1. N_O defect near the interface between amorphous HfO₂ and the amorphous InGa₃Zn₂O₈ beneath it, 1.9 Å into the amorphous HfO2 from interface 1, at a site bonded to 3 Hf + 1 Zn: HSE (remark: one site in one model; a metastable level; this method missed its lab check) thermodynamic transition level ε(0/-1) relative to the valence band maximum of amorphous InGa₃Zn₂O₈ 2.12 eV, CTL (0/-1) depth below the a-InGa₃Zn₂O₈ CBM 0.74 eV, thermodynamic transition level ε(0/-1) relative to the valence band maximum of amorphous HfO₂ 1.57 eV, CTL (0/-1) depth below the a-HfO₂ CBM 3.99 eV